Q: What does HSE06 give for C on N's site next to a vacancy of N in BN in F-43m (charge -1, spin 1/2, about Cs symmetry, nucleus: B with 2 N at 1.53 to 1.54 Å and 1 C at 1.56 Å, 2.53 Å from the atom with the most spin) (remark: in a test radical the isotropic part was over 25% off the all-electron value)?
A: The ¹¹B Fermi contact term A_iso is 71.8 MHz and the dipolar hyperfine coupling T of ¹¹B (A∥ = a_iso + 2T) is 7.93 MHz.